First-principles data

At the r²SCAN level, Ba8Si (I4/mmm) shows a first-neighbor distance r(Ba–Si) of 3.54 angstrom and a Ba–Ba nearest-neighbor distance of 3.75 angstrom.
At the r²SCAN level, V6MoCr5 (Cmmm) shows a first-neighbor distance r(V–Cr) of 2.53 angstrom and a first-neighbor distance r(V–Mo) of 2.58 angstrom.
According to r2SCAN+rVV10, La3AsS2 (Immm) has a first-neighbor distance r(La–S) of 2.98 angstrom and a first-neighbor distance r(La–As) of 2.99 angstrom.
According to r²SCAN, Ti4V2N3S3 (C2/c) has a first-neighbor distance r(Ti–N) of 2.07 angstrom, a first-neighbor distance r(V–N) of 2.12 angstrom and a first-neighbor distance r(V–S) of 2.44 angstrom.
According to r²SCAN, Cr2ZrO8 (Pmn21) has a first-neighbor distance r(Cr–O) of 1.56 angstrom and a first-neighbor distance r(Zr–O) of 2.06 angstrom.
At the r²SCAN level, LiPr4CuO8 (Cmmm) shows a first-neighbor distance r(Cu–O) of 1.80 angstrom, a first-neighbor distance r(Li–O) of 1.88 angstrom and a first-neighbor distance r(Pr–O) of 2.35 angstrom.
According to r2SCAN+rVV10, ordered La4Sb1.5P1.5 (C2) has a first-neighbor distance r(La–P) of 2.92 angstrom and a first-neighbor distance r(La–Sb) of 3.17 angstrom.
According to r2SCAN+rVV10, C16H14IN3O2 (P1) has a first-neighbor distance r(C–H) of 1.07 angstrom, a N–N nearest-neighbor distance of 1.29 angstrom, a first-neighbor distance r(C–N) of 1.35 angstrom, a first-neighbor distance r(C–O) of 1.35 angstrom, a C–C nearest-neighbor distance of 1.38 angstrom and a first-neighbor distance r(C–I) of 2.10 angstrom.
At the r²SCAN level, KAm2F8 (C2/m) shows a first-neighbor distance r(Am–F) of 2.26 angstrom and a first-neighbor distance r(K–F) of 2.78 angstrom.
At the r²SCAN level, MgIn5Ga4 (P4/mmm) shows a first-neighbor distance r(In–Ga) of 3.07 angstrom and a first-neighbor distance r(Mg–In) of 3.14 angstrom.
According to r2SCAN+rVV10, Rb4H2S (I41/amd) has a first-neighbor distance r(Rb–H) of 2.96 angstrom and a first-neighbor distance r(Rb–S) of 3.20 angstrom.
According to r2SCAN+rVV10, C9H13Cl3N2O (P-1) has a first-neighbor distance r(H–N) of 1.04 angstrom, a first-neighbor distance r(C–H) of 1.08 angstrom, a first-neighbor distance r(C–O) of 1.27 angstrom, a first-neighbor distance r(C–N) of 1.31 angstrom, a C–C nearest-neighbor distance of 1.37 angstrom and a first-neighbor distance r(C–Cl) of 1.73 angstrom.
At the r2SCAN+rVV10 level, SrB2Se6 (Cmce) shows a first-neighbor distance r(B–Se) of 2.02 angstrom and a first-neighbor distance r(Sr–Se) of 3.19 angstrom.
According to r2SCAN+rVV10, Cs2Tb2HfTe6 (C2/m) has a first-neighbor distance r(Hf–Te) of 2.91 angstrom, a first-neighbor distance r(Tb–Te) of 3.08 angstrom and a first-neighbor distance r(Cs–Te) of 3.76 angstrom.
According to r²SCAN, ZnMn4S8 (F-43m) has a first-neighbor distance r(Zn–S) of 2.31 angstrom and a first-neighbor distance r(Mn–S) of 2.36 angstrom.
At the r²SCAN level, Ra2GdNpO6 (Fm-3m) shows a first-neighbor distance r(Np–O) of 2.14 angstrom, a first-neighbor distance r(Gd–O) of 2.28 angstrom and a first-neighbor distance r(Ra–O) of 3.13 angstrom.
At the r2SCAN+rVV10 level, ordered KMgAs0.5P0.5 (P4mm) shows a first-neighbor distance r(Mg–P) of 2.64 angstrom, a first-neighbor distance r(Mg–As) of 2.69 angstrom and a first-neighbor distance r(K–As) of 3.42 angstrom.
At the r²SCAN level, CaCuF4 (Pnc2) shows a first-neighbor distance r(Cu–F) of 1.84 angstrom and a first-neighbor distance r(Ca–F) of 2.19 angstrom.
According to r²SCAN, CuAg9 (Pmmm) has an Ag–Ag nearest-neighbor distance of 2.70 angstrom and a first-neighbor distance r(Cu–Ag) of 2.78 angstrom.
At the r²SCAN level, Y2Ni4ZnGe3 (P-4m2) shows a first-neighbor distance r(Ni–Ge) of 2.31 angstrom, a first-neighbor distance r(Ni–Zn) of 2.38 angstrom and a first-neighbor distance r(Y–Ni) of 3.07 angstrom.
According to r²SCAN, CaMg4Ag2 (P42/mnm) has a first-neighbor distance r(Mg–Ag) of 2.81 angstrom and a first-neighbor distance r(Ca–Ag) of 3.21 angstrom.
According to r²SCAN, PbBi2TeO8 (Cmmm) has a first-neighbor distance r(Te–O) of 1.92 angstrom, a first-neighbor distance r(Pb–O) of 2.05 angstrom and a first-neighbor distance r(Bi–O) of 2.31 angstrom.
At the r2SCAN+U level, Mg30CrSnO32 (P4/mmm) shows a first-neighbor distance r(Cr–O) of 1.96 angstrom, a first-neighbor distance r(Mg–O) of 1.96 angstrom and a first-neighbor distance r(Sn–O) of 2.28 angstrom.
At the r2SCAN+rVV10 level, MgSn5Br12 (C2/m) shows a first-neighbor distance r(Mg–Br) of 2.70 angstrom and a first-neighbor distance r(Sn–Br) of 2.96 angstrom.
At the r²SCAN level, V3Mn8Ga (P3m1) shows a Mn–Mn nearest-neighbor distance of 2.36 angstrom, a first-neighbor distance r(V–Mn) of 2.67 angstrom, a first-neighbor distance r(Mn–Ga) of 2.74 angstrom and a first-neighbor distance r(V–Ga) of 2.78 angstrom.
According to r2SCAN+U, K3Ag2FeF9 (C2/m) has a first-neighbor distance r(Fe–F) of 1.93 angstrom, a first-neighbor distance r(Ag–F) of 2.15 angstrom and a first-neighbor distance r(K–F) of 2.71 angstrom.
At the r²SCAN level, TiPdSn (P63/mmc) shows a first-neighbor distance r(Pd–Sn) of 2.64 angstrom and a Ti–Ti nearest-neighbor distance of 2.94 angstrom.
At the r²SCAN level, BaSr2F7 (C2/m) shows a F–F nearest-neighbor distance of 2.16 angstrom, a first-neighbor distance r(Sr–F) of 2.49 angstrom and a first-neighbor distance r(Ba–F) of 2.62 angstrom.
At the r²SCAN level, PmPdSbO6 (P-31c) shows a first-neighbor distance r(Sb–O) of 1.99 angstrom, a first-neighbor distance r(Pd–O) of 2.00 angstrom and a first-neighbor distance r(Pm–O) of 2.38 angstrom.
According to r²SCAN, YRuIrGa2 (I-4m2) has a first-neighbor distance r(Ir–Ga) of 2.44 angstrom, a first-neighbor distance r(Ru–Ga) of 2.44 angstrom and a first-neighbor distance r(Y–Ru) of 3.21 angstrom.
At the r2SCAN+rVV10 level, KCe3S6 (P21/m) shows a first-neighbor distance r(Ce–S) of 2.73 angstrom and a first-neighbor distance r(K–S) of 3.30 angstrom.
According to r2SCAN+rVV10, Er2H2I3Cl (P3m1) has a first-neighbor distance r(Er–H) of 2.24 angstrom, a first-neighbor distance r(Er–Cl) of 2.78 angstrom, a first-neighbor distance r(H–I) of 3.06 angstrom and a first-neighbor distance r(Er–I) of 3.07 angstrom.